Computed values

[B2GP-PLYP-D3(BJ)//ωB97X-D3(BJ)] gaseous ZrF(NH2), name: amidofluorozirconium (remark: the singlet is spin-contaminated, so the true gap may differ much; a ground state's spin is unsure): singlet–triplet electronic energy gap (E_S − E_T) = 0.07 eV